1. La8Mg2P3S6 (space group R-3m), wavelength: 555, thickness: 200: PBEsol lowest of the three principal plasma energies 1.40 eV, plasma frequency anisotropy ωp,mid/ωp,max along the principal axes 1, energy width ΔE of the transparent range above the lowest plasmon resonance 0.00 eV, reflectivity at 555 nm 18 %, −Re(ε)/Im(ε) at a wavelength of 555 nm 0.00, color coordinate L* 50